Computed values

- layered hexagonal (held flat) Al0.75Sc0.25N with Zr on 6.25% of the cation sites and compensating vacancies on 2.08% of the cation sites, clamped to the wurtzite phase's (0001) plane at 0% biaxial strain, one quasi-random Al32Sc12Zr3N48 cell: HSE06 on r2SCAN+rVV10 geometries (remark: not checked against measurements) VBM relative to the wurtzite film's VBM (anion-aligned) 0.66 eV, energy of the lowest unoccupied state measured from the wurtzite film's, with the anions as the common reference -0.28 eV
- (Ca, Ti) co-doped layered hexagonal AlN with 8.33% Ca and 8.33% Ti on the cation sites, layers held flat, Al₄₀Ca₄Ti₄N₄₈ SQS supercell, one configuration, coherent with wurtzite (0001) at -1% biaxial strain: HSE06 on r2SCAN+rVV10 geometries (remark: not checked against measurements) VBM relative to the wurtzite film's VBM (anion-aligned) 0.88 eV, energy of the lowest unoccupied state measured from the wurtzite film's, with the anions as the common reference 0.11 eV
- (Zn, Ti) co-doped layered hexagonal AlN with 8.33% Zn and 8.33% Ti on the cation sites, layers held flat, Al₄₀Zn₄Ti₄N₄₈ SQS supercell, one configuration, coherent with wurtzite (0001) at +2% biaxial strain: HSE06 on r2SCAN+rVV10 geometries (remark: not checked against measurements) VBM relative to the wurtzite film's VBM (anion-aligned) 0.72 eV, energy of the lowest unoccupied state measured from the wurtzite film's, with the anions as the common reference 0.17 eV